First-principles data

ZnAl5As6 in P31m
functional: r²SCAN
bulk elastic modulus: 72 GPa

CrRuB4 in Pmma, gap: HSE06, wavelength: 248, period: 100, width: 30, height: 150
functional: r²SCAN, with independent particles
film RI at 248 nm: 2.33
film extinction coefficient at 248 nm: 2.75

Ag3PbGe2Si2P6 in Fmm2
functional: HSE
theoretical direct band gap: 0.98 eV

InSbO3 in Pnma
functional: r²SCAN+rVV10
atomic volume: 13.3 Å³/atom

Ba2SrAu2Al2O5 in P1
functional: r²SCAN
ΔHf: -2.55 eV atom⁻¹

Po2Te3 in R-3m
functional: r²SCAN+rVV10
ΔHf: 0.04 eV atom⁻¹

cadmium germanium diphosphide chalcopyrite
functional: r²SCAN
bulk elastic modulus: 74 GPa

Fe23O25 in P-1
functional: r²SCAN+U
D_calc: 5.63 g cm⁻³
formation energy with respect to competing phases: 46 meV per atom
expt.: Fe0.92O (alloy, wustite, NaCl type, Fm-3m): density = 5.624 g/cm³

Sr7Mn4O15 in I4/mmm
functional: Boltzmann equation in r²SCAN+U
remark: without scattering by spins
r2SCAN+U direction-averaged lattice thermal conductivity κL at 300 K: 6.34 W/m-K

tetrafluorodiborane in P2_1/c
functional: rev-vdW-DF2
D_calc: 1.98 g cm⁻³
formation energy with respect to competing phases: 122 meV per atom
expt.: density = 1.92 g/cm³ (monoclinic, calculated from unit cell)

In3AsTe3 in Cm
functional: r²SCAN+rVV10
magnetization M: 0.00 Bohr magnetons per atom

BeB2C2 in Pmmn
functional: r²SCAN
magnetization M: 0.00 Bohr magnetons per atom

ScAl2C2 in P-3m1
functional: a learned potential, on a structure that the potential relaxed and DFT didn't
mean atomic volume of the structure optimised with a machine-learned potential and not with DFT: 11.47 Å³/atom
ΔEf with both energy and relaxation from an ML potential instead of DFT: -0.460 eV atom⁻¹
ML-potential decomposition energy (negative if stable, structure relaxed by the potential and not by DFT): 97 meV per atom

sodium zinc antimonide in Pnma
functional: r²SCAN
magnetization M: 0.00 Bohr magnetons per atom

Pt2Se3 in R-3m
functional: r²SCAN+rVV10
ΔHf: -0.40 eV atom⁻¹

Mg2HfIr2Ag in P4/mmm
functional: GGA-PBEsol
intrinsic resistivity at 300 K: 8.9 μΩ-cm